First-principles data

When NbNi6Si (space group Pm-3m) is calculated with DFT (PBEsol), the net moment is 0.00 μB/atom. When Ir3Ge7 (space group Im-3m) is calculated with DFT (PBEsol), the net moment is 0.00 μB/atom. We ran r²SCAN+rVV10 on PdPtAl2 (space group P4/mmm) and found that its net moment is 0.00 μB/atom. We ran DFT (r2SCAN) on Zr3CoAs2 (space group Pnma) and found that its net moment is 0.00 μB/atom. We ran DFT (r2SCAN) on SrCa2Ni3Ir3 (space group C2/m) and found that its net moment is 0.00 μB/atom. We ran DFT (r2SCAN) on Pt4Cu5Zn (space group P4/m) and found that its net moment is 0.00 μB/atom. We ran hybrid DFT (HSE06) on CaTiO3 (space group R3c) and found that its net moment is 0.00 μB/atom. When TcSi22O44(SO4) (space group C2) is calculated with DFT (r2SCAN) (remark: the magnetic order is undecided), the net moment is 0.04 μB/atom. We ran DFT (r2SCAN) on TiGeSi (space group Fdd2) and found that its net moment is 0.00 μB/atom. When CsYCu2OI4 (space group P2/m) is calculated with DFT (r2SCAN), the net moment is 0.00 μB/atom. When CeB2C2 (space group P4/mbm) is calculated with DFT (r2SCAN), the net moment is 0.00 μB/atom. We ran DFT (r2SCAN) on RbScHf2Se6 (space group P-31m) and found that its net moment is 0.00 μB/atom.